Calculated properties

PBE+U gives delafossite ScCuO<sub>2</sub> (space group R-3m) (remark: doubtful) a m<sub>h</sub>* (harmonic average over directions) of 1.705 m_e.

GGA-PBEsol predicts that tetragonal BaAg<sub>2</sub>GeS<sub>4</sub> (space group I-42m) (under biaxial strain of +3% in the (001) plane) (remark: doubtful: the gap is so narrow that the bands may be inverted) has a m<sub>h</sub>* (harmonic average over directions) of 0.460 m_e.

r²SCAN predicts that LaTiNO2 (space group Pmma) (at 10 GPa) has a m<sub>h</sub>* (harmonic average over directions) of 0.484 m_e.

GGA-PBEsol gives a 2D sheet of SnMgO<sub>2</sub> (biaxially strained in plane by +2%) a m<sub>h</sub>* (harmonic average over directions) of 1.666 m_e.

GGA-PBEsol gives a 2D sheet of ordered PtS<sub>0.5</sub>Se<sub>1.5</sub> (remark: doubtful) a m<sub>h</sub>* (harmonic average over directions) of 0.963 m_e.

GGA-PBEsol gives defect chalcopyrite HgGa<sub>2</sub>Se<sub>4</sub> (under biaxial strain of +2% in the (001) plane) a m<sub>h</sub>* (harmonic average over directions) of 0.221 m_e, an energy relative to the unstrained structure of 2.245 meV per atom and a mean in-plane stress σ<sub>∥</sub> (positive = tensile) of 0.762 GPa.

AM05 gives tetragonal Li<sub>2</sub>BiCl<sub>5</sub> (space group I4/m) a m<sub>h</sub>* (harmonic average over directions) of 0.804 m_e.

rev-vdW-DF2 gives InScN2 (space group P3m1) (+1% uniaxial strain along [1-100]) (remark: doubtful) a m<sub>h</sub>* (harmonic average over directions) of 0.537 m_e.